Calculated properties

amorphous 78SnO2–22SiO2 (mol%) by r2SCAN+rVV10 (remark: a learned potential made the glass) => harmonic specific heat at 100 K 0.165 J g⁻¹ K⁻¹, harmonic specific heat at 150 K 0.250 J g⁻¹ K⁻¹, harmonic specific heat at 200 K 0.317 J g⁻¹ K⁻¹, harmonic specific heat at 250 K 0.370 J g⁻¹ K⁻¹, harmonic specific heat at 300 K 0.410 J g⁻¹ K⁻¹, harmonic specific heat at 400 K 0.463 J g⁻¹ K⁻¹
amorphous 54SiO2–24.1B2O3–21.9Al2O3 (mol%) by r2SCAN+rVV10 (remark: a learned potential made the glass) => harmonic specific heat at 500 K 1.05 J g⁻¹ K⁻¹, harmonic specific heat at 600 K 1.12 J g⁻¹ K⁻¹
amorphous Sb8Ge5S50Te37 by r2SCAN+rVV10 (remark: a learned potential made the glass) => harmonic specific heat at 100 K 0.216 J g⁻¹ K⁻¹, harmonic specific heat at 150 K 0.258 J g⁻¹ K⁻¹, harmonic specific heat at 200 K 0.281 J g⁻¹ K⁻¹, harmonic specific heat at 250 K 0.295 J g⁻¹ K⁻¹, harmonic specific heat at 300 K 0.303 J g⁻¹ K⁻¹, harmonic specific heat at 400 K 0.312 J g⁻¹ K⁻¹
amorphous Ge19In11Se70 by r2SCAN+rVV10 (remark: a learned potential made the glass) => harmonic specific heat at 100 K 0.212 J g⁻¹ K⁻¹, harmonic specific heat at 150 K 0.252 J g⁻¹ K⁻¹, harmonic specific heat at 200 K 0.272 J g⁻¹ K⁻¹, harmonic specific heat at 250 K 0.283 J g⁻¹ K⁻¹, harmonic specific heat at 300 K 0.289 J g⁻¹ K⁻¹, harmonic specific heat at 400 K 0.296 J g⁻¹ K⁻¹